Computed values

compound & case & method & strain-induced change in total energy [meV atom⁻¹] & in-plane uniaxial stress (+ tensile, − compressive) [N/m] \\
\hline
TiSnS$_{4}$ & sheet, -1.5% uniaxial strain along the shortest lattice vector & MACE-MPA-0 (machine-learned potential) & 1.902 & -1.091 \\